Computed values

BiInNSc (space group No. 156) by PBE => volume 22.8 Å³ per atom